Computed values

WC run on Ba2SrMg3O6 (C2) finished: energy of mixing from BaMgO2 and SrMgO2 in the P3121 structure = 3.551 meV/atom